When [Fe(H₂O)₆]³⁺(aq) + NCS⁻(aq) ⇌ [Fe(NCS)(H₂O)₅]²⁺(aq) + H₂O (ligand, in any protonation state: thiocyanate) is calculated with PBE0-D3(BJ)/SMD//B3LYP-D4 with 12 explicit outer waters (remark: the same calculation in ωB97M-V/SMD missed its lab check; the method's mean absolute error on like measurements is 2.2 log units), the lg K for complex formation at 25 °C is 2.8.